When a Ga atom (with a share of the trapped electrons; neighbours O at 1.90, 1.93 and 1.97 Å; nearest metal Ga at 2.50 Å; 1.87 Å from the defect) at an O vacancy holding one H (charge -1; as H on metal; the missing O was bonded to 3 Ga; nearest metals Ga at 1.7 Å, Ga at 1.9 Å, Ga at 2.1 Å, Ga at 3.1 Å and Ga at 3.3 Å) in a-Ga2O3 is calculated with HSE06 ΔSCF on r2SCAN geometries (remark: not checked against measurements; a learned potential made the glass; metals trap two of the electrons; includes a lasting rearrangement of the glass; without the cell's charged background, about 0.2 eV higher per unit of positive charge), the core-level Ga 2p binding-energy shift (relative to its element's mean in the defect-free film) is -0.27 eV. We ran LAK ΔSCF on r2SCAN geometries on a Ga atom (neighbours O at 1.83, 1.86 and 1.88 Å; H at 1.56 Å; nearest metal Ga at 3.19 Å; 1.56 Å from the defect) at an O vacancy holding one H (charge +1; as H on metal; the missing O was bonded to 3 Ga; nearest metals Ga at 1.7 Å, Ga at 2.3 Å, Ga at 2.5 Å, Ga at 2.9 Å and Ga at 3.3 Å) in amorphous ternary oxide containing gallium and zinc in a mole ratio of 5 to 1 (remark: not checked against measurements; a learned potential made the glass; without the cell's charged background, about 0.2 eV higher per unit of positive charge) and found that its core-level Ga 2p binding-energy shift (relative to its element's mean in the defect-free film) is -0.69 eV.